First-principles data

At the harmonic transition-state theory on rev-vdW-DF2 level, CH₂CHCH(CH₂)O* → CH₂CH(O)CHCH* + H* on Mo(110) (remark: this method missed its lab check on barriers) shows a log₁₀ of the forward rate constant kf (s⁻¹) at 200 °C of 10.0, a log₁₀ of the forward rate constant kf (s⁻¹) at 300 °C of 10.6, a log₁₀ of the forward rate constant kf (s⁻¹) at 400 °C of 11.0 and a log10 of the reverse rate constant in s⁻¹ at 300 °C, per site at unit coverages of 3.9.

According to harmonic transition-state theory on r²SCAN+rVV10//rev-vdW-DF2, CH₂C(O)O* → CHC(O)O* + H* on Ru(10-11) (remark: the same calculation in rev-vdW-DF2 missed its lab check on barriers) has a log₁₀ of the forward rate constant kf (s⁻¹) at 200 °C of 6.1, a log₁₀ of the forward rate constant kf (s⁻¹) at 300 °C of 7.5, a log₁₀ of the forward rate constant kf (s⁻¹) at 400 °C of 8.4 and a log10 of the reverse rate constant in s⁻¹ at 300 °C, per site at unit coverages of 7.1.

At the harmonic transition-state theory on RPBE//rev-vdW-DF2 level, CH₃C(C)CH₃* → CH₃C(C)CH₂* + H* on Rh(111) shows a log₁₀ of the forward rate constant kf (s⁻¹) at 200 °C of 4.8, a log₁₀ of the forward rate constant kf (s⁻¹) at 300 °C of 6.2, a log₁₀ of the forward rate constant kf (s⁻¹) at 400 °C of 7.2 and a log10 of the reverse rate constant in s⁻¹ at 300 °C, per site at unit coverages of 7.4.